Simulation summary

When a surface Ni atom (bonded to 4 Si, and to C of the adsorbate; 0.2 Å above the adsorbate-free surface's top heavy atom) beside intact adsorbed Cr(CO)6 on clean (010) face of orthorhombic NiSi (Pnma, shortest axis b) (coverage 0.89 per nm²) is calculated with r2SCAN+rVV10 (remark: the thin slab distorts; the surface is metastable, as it has a lower form; at best metastable, as a reacted form is lower), the length of the shortest nickel–silicon bond is 2.31 Å, the Ni-Si bond length (max) is 2.33 Å and the surface–adsorbate Ni–C bond length is 2.04 Å.